- CdBaAsF (P4/nmm): HSE06+D3 V/N 22.3 Å^3/atom